alpha-TeVO4 [P21/c]
functional: r2SCAN meta-GGA
min. V–1NN distance: 1.709 Å
longest V bond length in the first coordination shell: 2.071 Å

Bi3SbV4O16 [P2, #3]
functional: r2SCAN meta-GGA
min. V–1NN distance: 1.667 Å
longest V bond length in the first coordination shell: 1.808 Å